Calculated properties

1. Ge₂Sb₂SeTe₄ [Cm], (010)-oriented surface, 11.8 Å thick film: hybrid DFT (HSE06) ionization potential 4.93 eV
2. cotunnite-type MnF2 [Pnma], (001) surface, 10.3 Å film: DFT (r2SCAN) (remark: not the ground state; doubtful: the cells may differ in a second way, such as a distortion that only some of them made, so their differences needn't come from the stated change) ionization potential 5.83 eV